Simulation summary

r2SCAN predicts that Ac2InCrS6 (space group P21/c) has a net magnetization of 0.30 μB per atom.